Simulation summary

* Sc3RhPd2Ga3 (P-62m): r2SCAN states at the Fermi level 0.65 per eV per atom
* Al2IrCo2FeHf2 (P-4m2, No. 115): r2SCAN computed band gap 0.0 eV
* NiFe3Sn2P6O24 (R3, No. 146): r2SCAN+U site moments (Ni) -1.72 μB
* BaICl (Pnma, No. 62): r2SCAN+rVV10 shifted to the HSE06 gap refractive index at long wavelengths 1.95, electronic permittivity 3.79, refractive index at 589 nm 1.99, birefringence at long wavelengths 0.022, birefringence at 589 nm 0.024, Abbe number 30